[HSE06 hybrid DFT] slab of GaN with SiO2-covered polar faces, Ga atom (bonded to 3 N at 2.01 to 2.04 Å and 1 Si at 2.48 Å; 1.8 Å from the defect's centre; 0.5 Å into the GaN from the interface at the Ga face (0001) of GaN) at an O vacancy (charge 0; 0.7 Å into the amorphous SiO2 from the interface at the Ga face (0001) of GaN) in a stack (remark: one small model of the interface): q_IAO(Ga) in the ground state = 0.48 e